Computed values

zinc(II) oxide, Te atom occupying an O lattice site, total magnetic moment 0 μB for q = +6 and 1 μB for q = +5 by DD-r2SCAN (remark: the same atoms are lower as another defect; it has rearranged away from the named sites; one charge is never the lowest (negative U); an unsure charge correction; one vibration describes it poorly; such values missed their lab check) → Huang-Rhys parameter for charge state +6, from the relaxed geometry of charge state +5 120, effective phonon energy ħΩ in charge state +6, along the +6/+5 configuration coordinate 19 meV, effective phonon energy ħΩ in charge state +5, along the +6/+5 configuration coordinate 20 meV
β-Si3N4 in P63/m, Si on N's site next to interstitial H, on the N site with 3 Si neighbours at a mean 1.74 Å, net spin 0 μB at charge 0 and 1 μB at charge -1 by HISS (remark: one charge is never the lowest (negative U); one vibration describes it poorly; such values missed their lab check) → Huang-Rhys parameter for charge state 0, from the relaxed geometry of charge state -1 38, effective phonon energy ħΩ in charge state 0, along the 0/-1 configuration coordinate 45 meV, Huang-Rhys parameter for charge state -1, from the relaxed geometry of charge state 0 21, effective phonon energy ħΩ in charge state -1, along the 0/-1 configuration coordinate 44 meV, spectral width of the emission at T = 0 K (h⁺ capture, initial q = -1) 0.63 eV